## O vacancy in the near-interface region of SiO2 on polar-face 4H-SiC, 5.2 Å into the amorphous SiO2 from interface 1, the Si face, (0001), of 4H-SiC against SiO2, total charge 0, reaction: Si-Si + HF → Si-F + H-Si
DFT (r2SCAN) results
remark: one path at one site in one model; not checked against measurements
ΔE‡ (forward): 1.45 eV
reverse activation energy: 3.78 eV
energy difference between final and initial states, E_f − Ei: -2.32 eV

## a Si dangling bond (backed by two O and one Si) near the interface of SiO2 on Si0.75Ge0.25(110) strained to Si, 1.4 Å into the amorphous SiO2 from interface 1, total charge 0, reaction: Si• + HF → Si-F + H
LC-ωPBE results
remark: one path at one site in one model; not checked against measurements
ΔE‡ (forward): 0.81 eV
reverse activation energy: 1.88 eV
energy difference between final and initial states, E_f − Ei: -1.07 eV

## regular arsenic-arsenic bond near the interface of Al2O3 with the arsenic-terminated (001) face of In0.5Ga0.5As, 1.2 Å into the In0.5Ga0.5As from interface 1, the upper As-terminated (001) face of In0.5Ga0.5As against Al2O3, total charge 0, reaction: among the atoms of As-As + HF, a step that breaks As-As, Al-O and F-H and forms As-As, As-H, Al-F and Al-F
hybrid DFT (HSE06) results
remark: one path at one site in one model; a more direct path may be much lower; an end point may not be fully relaxed; not checked against measurements
ΔE‡ (forward): 0.28 eV
reverse activation energy: 1.77 eV

## Si4O5N2 layer on Si(001), Si dangling bond (backed by three Si, a model of the Pb1 centre) near the interface, 1.0 Å into the Si from interface 2, total charge 0, reaction: Si-H + H′2 → Si-H′ + HH′
r2SCAN+rVV10 results
remark: one path at one site in one model; an end point may not be fully relaxed; the same calculation in HSE06 missed its lab check
ΔE‡ (forward): 3.19 eV
reverse activation energy: 3.19 eV
energy difference between final and initial states, E_f − Ei: 0.00 eV

## near-interface regular Al–O bond, a-Al2O3 on a-InGa3Zn2O8, 0.1 Å into the amorphous InGa3Zn2O8 from interface 1, total charge 0, reaction: among the atoms of Al-O + H2, a step that breaks In-O and H-H and forms In-H, Zn-O and O-H
RPBE results
remark: one path at one site in one model; a more direct path may be much lower; not checked against measurements
ΔE‡ (forward): 0.96 eV
reverse activation energy: 0.03 eV

## SiO2 layer on Si(110), Si dangling bond (backed by three Si, a centre of the Pb family) near the interface, 0.7 Å into the Si from interface 2, total charge 0, reaction: Si• + HF → Si-F + H
DFT (r2SCAN) results
remark: one path at one site in one model; the released atom ends up bonded, not free; an end point may not be fully relaxed; more than one step, with one saddle converged; the path dips below its start; not checked against measurements
ΔE‡ (forward): 0.68 eV

## V_O defect in the interface region of a-HfO2 on a-In2O3, 5.4 Å into the amorphous HfO2 from interface 1, total charge +2, reaction: H in the O vacancy + H on a nearby anion → the vacancy + H2
hybrid DFT (HSE06) results
remark: one path at one site in one model; an end point may not be fully relaxed; may include a change elsewhere in the stack; more than one step, with one saddle converged; not checked against measurements
ΔE‡ (forward): 1.11 eV
reverse activation energy: 0.34 eV

## a regular O atom near the interface of amorphous HfO2 on amorphous InGaZnO4, 0.1 Å into the amorphous InGaZnO4 from interface 2, total charge +1, reaction: O-H → H on another O, sought towards the channel's middle
HISS results
remark: one path at one site in one model; not checked against measurements
ΔE‡ (forward): 0.90 eV
reverse activation energy: 1.02 eV
energy difference between final and initial states, E_f − Ei: -0.12 eV

## ordinary bond between two Si atoms near the boundary between SiO2 and Si0.5Ge0.5(001) epitaxially strained to Si, 1.6 Å into the Si0.5Ge0.5 from interface 1, total charge 0, reaction: Si-Si + HF → Si-F + H-Si
hybrid DFT (HSE06) results
remark: one path at one site in one model; not checked against measurements
ΔE‡ (forward): 2.06 eV

## V_O defect in the interface region of a-SiO2 on a-InGaZnO4, 0.8 Å into the amorphous InGaZnO4 from interface 1, total charge 0, reaction: among the atoms of the O vacancy + H2, a step that breaks Ga-H, In-O, In-O, In-Si and O-H and forms Ga-H, In-O, In-O and Si-H
DFT (r2SCAN) results
remark: one path at one site in one model; a more direct path may be much lower; not checked against measurements
ΔE‡ (forward): 1.33 eV
reverse activation energy: 1.61 eV

## Si dangling bond with two N and one O back bonds near the Si(001)/Si2N2O interface, 3.4 Å into the amorphous Si2N2O from interface 2, total charge 0, reaction: Si-H + H′2 → Si-H′ + HH′
RPBE results
remark: one path at one site in one model; not checked against measurements
ΔE‡ (forward): 2.28 eV
reverse activation energy: 2.28 eV
energy difference between final and initial states, E_f − Ei: 0.00 eV

## host O atom near the interface of a-Al2O3 on a-InGaZnO4, 6.6 Å into the amorphous InGaZnO4 from interface 2, total charge +1, reaction: O-H → H on another O, sought towards the channel's middle
DFT (r2SCAN) results
remark: one path at one site in one model; may include a change elsewhere in the stack; not checked against measurements
ΔE‡ (forward): 1.24 eV

## a Ga dangling bond (backed by three N) near the interface of Si3N4 on the polar faces of GaN, 0.6 Å into the GaN from interface 1, the Ga face, (0001), of GaN against Si3N4, total charge 0, reaction: Ga• + H2 → Ga-H + H
DFT (r2SCAN) results
remark: one path at one site in one model; the released atom ends up bonded, not free; the H2 is bound to the site; not checked against measurements
ΔE‡ (forward): 0.61 eV
reverse activation energy: 1.27 eV
energy difference between final and initial states, E_f − Ei: -0.66 eV

## germanium dangling bond back-bonded to three germanium atoms near the interface of GeO2 with Ge(001), 1.5 Å into the Ge from interface 2, total charge 0, reaction: Ge• + H2 → Ge-H + H
RPBE results
remark: one path at one site in one model; the released atom ends up bonded, not free; the reactants have a lower arrangement; not checked against measurements
ΔE‡ (forward): 0.71 eV

## O-Hf2 dangling bond near the amorphous-HfO2/monolayer-WSe2 heterointerface, 1.5 Å into the amorphous HfO2 from interface 1, total charge 0, reaction: O-H + H′2 → O-H′ + HH′
HSE06+D3(BJ) results
remark: one path at one site in one model; not checked against measurements
ΔE‡ (forward): 1.98 eV
reverse activation energy: 1.91 eV
energy difference between final and initial states, E_f − Ei: 0.08 eV

## host O atom near the interface of a-HfO2 on a-In3GaZn2O8, 1.1 Å into the amorphous HfO2 from interface 1, total charge +1, reaction: O-H → H on another O, sought towards the channel's middle
HISS results
remark: one path at one site in one model; not checked against measurements
ΔE‡ (forward): 1.22 eV
reverse activation energy: 0.52 eV
energy difference between final and initial states, E_f − Ei: 0.70 eV

## an O vacancy near the interface of amorphous Al2O3 on β-Ga2O3(-201), 1.4 Å into the amorphous Al2O3 from interface 1, total charge +1, reaction: H in the O vacancy → the vacancy + H on a nearby anion
DFT (r2SCAN) results
remark: one path at one site in one model; not checked against measurements
ΔE‡ (forward): 2.90 eV

## near-interface trivalent silicon (two Si back bonds, one O back bond), HfO2/SiO2 bilayer on Si(001), 0.5 Å into the Si from interface 4, the lower (001) face of Si against SiO2, total charge 0, reaction: Si-H + NH3 → Si-NH2 + H2
RPBE results
remark: one path at one site in one model; not checked against measurements
ΔE‡ (forward): 2.50 eV

## a Si dangling bond (backed by two Si and one O) near the interface of HfO2 on Si(001), 0.4 Å into the Si from interface 1, the upper (001) face of Si against HfO2, total charge 0, reaction: Si-H → bare Si + H on a nearby anion
DFT (r2SCAN) results
remark: one path at one site in one model; the same calculation in HSE06 missed its lab check
ΔE‡ (forward): 1.73 eV

## unsaturated Si bond (backing atoms Ge, Ge, O) in the vicinity of the boundary between HfO2/SiO2 and Si0.75Ge0.25(001) constrained to the Si in-plane lattice parameter, 0.4 Å into the Si0.75Ge0.25 from interface 4, the lower (001) face of Si0.75Ge0.25 against SiO2, total charge 0, reaction: Si-H + H′2 → Si-H′ + HH′
RPBE results
remark: one path at one site in one model; the reactants have a lower arrangement; the same calculation in HSE06 missed its lab check
ΔE‡ (forward): 1.61 eV
energy difference between final and initial states, E_f − Ei: -0.71 eV

## germanium dangling bond back-bonded to three germanium atoms near the interface of SiO2 with Ge(001), 1.1 Å into the Ge from interface 2, total charge 0, reaction: Ge• + H2 → Ge-H + H
RPBE results
remark: one path at one site in one model; a doubtful saddle; no saddle lies above both ends; not checked against measurements
ΔE‡ (forward): 1.81 eV

## V_O defect in the interface region of a-HfO2 on a-Al2O3, 0.9 Å into the amorphous HfO2 from interface 1, total charge +1, reaction: H in the O vacancy → the vacancy + H on a nearby anion
DFT (r2SCAN) results
remark: one path at one site in one model; an end point may not be fully relaxed; not checked against measurements
ΔE‡ (forward): 2.65 eV
reverse activation energy: 0.44 eV
energy difference between final and initial states, E_f − Ei: 2.20 eV

## near-interface regular In–O bond, a-Al2O3 on a-InGaZn4O7, 2.0 Å into the amorphous InGaZn4O7 from interface 2, total charge 0, reaction: In-O + H2O → In-OH + H-O
RPBE results
remark: one path at one site in one model; more than one step, with one saddle converged; not checked against measurements
ΔE‡ (forward): 0.99 eV
reverse activation energy: 0.54 eV